Q: What does PBEsol give for Na₂BaHgSb₂ [P3m1]?
A: The mean linear thermal expansion at 300 K in the full quasi-harmonic approximation by PBEsol is 28.0 10⁻⁶/K, the share of the other modes' expansion at 300 K that stiffening modes cancel, by PBEsol is 0.0 % and the adiabatic warming under pressure at 300 K by PBEsol is 15.4 K/GPa.

Q: What does PBEsol, fully quasi-harmonic give for ScSiB [P6̄m2]?
A: The mean linear thermal expansion at 300 K in the full quasi-harmonic approximation by PBEsol is 9.0 10⁻⁶/K.

Task: estimate the PBEsol, fully quasi-harmonic result for Sc2AlSi2 [P4/mbm].
Answer: mean linear thermal expansion at 300 K in the full quasi-harmonic approximation by PBEsol 11.0 10⁻⁶/K

Task: estimate the PBEsol, fully quasi-harmonic result for NdRe₂Si₂ [Imma].
Answer: mean linear thermal expansion at 300 K in the full quasi-harmonic approximation by PBEsol 6.6 10⁻⁶/K

Task: estimate the PBEsol result for PrPd₂Hg₄Tl₃ [I4/mmm].
Answer: mean linear thermal expansion at 300 K in the full quasi-harmonic approximation by PBEsol 21.4 10⁻⁶/K and share of the positive part of the expansion at 300 K that modes with a negative Grüneisen parameter cancel, by PBEsol 1 %

Task: estimate the PBEsol result for Lu₃YSn₂C₂ [P3m1].
Answer: mean linear thermal expansion at 300 K in the full quasi-harmonic approximation by PBEsol 12.5 10⁻⁶/K and share of the other modes' expansion at 300 K that stiffening modes cancel, by PBEsol 0.0 %

Q: What does PBEsol give for LaHfP₂ [R3̄m]?
A: The mean linear thermal expansion at 300 K in the full quasi-harmonic approximation by PBEsol is 8.2 10⁻⁶/K and the share of the other modes' expansion at 300 K that stiffening modes cancel, by PBEsol is 0.0 %.

Task: estimate the PBEsol result for BaOs₄Sb₁₂ skutterudite.
Answer: mean linear thermal expansion at 300 K in the full quasi-harmonic approximation by PBEsol 8.3 10⁻⁶/K and share of the other modes' expansion at 300 K that stiffening modes cancel, by PBEsol 1 %